We ran GGA-PBE on the neutral point defect V_W in 2H-WS2 in P63/mmc, no. 194 (+2.4% biaxial strain in the (0001) plane, 24-atom supercell) and found that its largest atomic spin magnetic moment is 0.000 μ_B.